Calculated properties

Q: What does DFT (r2SCAN) give for the pair of substitutional Ga on the Si site and off-centre substitutional O on the Ni site in nickel monosilicide [Pnma, no. 62] (MnP type structure, 96-site supercell, 2.95 Å apart, on lattice sites 2.26 Å apart, sharing no host neighbours, O beside 3 Si) (remark: not checked against measurements; may include binding to the vacancy beside O)?
A: The binding energy of the complex (positive if association is favoured) is 0.185 eV.